Calculated properties

Compound; Symmetry; Functional; Result
Ir3PtBe4; Im-3m; r²SCAN; "depth of absorption at 30.4 nm by TDDFT 20.4 nm; depth of absorption at 58.4 nm by TDDFT 5.5 nm; reflectance at 30.4 nm by TDDFT 1.36 %; reflectance at 58.4 nm by TDDFT 31.5 %"
MgBeCl4; Cmcm, orthorhombic; LDA; "depth of absorption at 30.4 nm by TDDFT 319.8 nm; depth of absorption at 58.4 nm by TDDFT 11.7 nm; reflectance at 30.4 nm by TDDFT 0.33 %; reflectance at 58.4 nm by TDDFT 9.5 %; depth of absorption at 30.4 nm over that at 58.4 nm 27.2"